Calculated properties

Calculations on Pd3NbMg2Sb3 (Cc, no. 9) with DFT-r2SCAN yield an E(VB) − E(VB−1) of 0.03 eV.
Calculations on Ca4SrP8 (C2/m, no. 12) with DFT-r2SCAN yield an E(VB) − E(VB−1) of 0.23 eV.